Computed values

[transition-state theory on r2SCAN+rVV10 (no better than guessing on published processes)] bare Cu(111) vs. the (0001) face of β-Si3N4 with 6.0 OH and 6.0 NH per nm², initial uptake of HfCl4 after the inhibitor acetic acid (100 Pa; a layer with a one-molecule gap in each cell wherever it stays), precursor partial pressure 10 Pa (remark: this method missed its lab check on sticking probabilities; first steps on ideal surfaces, not a film's selectivity; the limits are for a further step that takes 1 s or no time; the slab has a lower form; this approach missed its lab check on selectivity; uptake on Cu(111) is rough; uptake on hydroxylated Si3N4 may be too low): lower limit of lg of the ratio of uptake rates, Cu(111) over hydroxylated Si3N4, at 150 °C = 0.0, lower limit of lg of the ratio of uptake rates, Cu(111) over hydroxylated Si3N4, at 250 °C = 0.0, upper limit of lg of the ratio of uptake rates, Cu(111) over hydroxylated Si3N4, at 150 °C = 6.8, upper limit of lg of the ratio of uptake rates, Cu(111) over hydroxylated Si3N4, at 250 °C = 6.5